Simulation summary

compound  case  functional  net moment [μB/atom]
trirutile Ta2NiO6(100) surface  9.5 Å thick  r2SCAN  0.2